DFT results

When the Ca_Cu defect in auricupride (AuCu₃) (1-in-24 replacement) is calculated with r²SCAN, the DOS near E_F (about ±0.4 eV) is 0.295 states/eV per atom.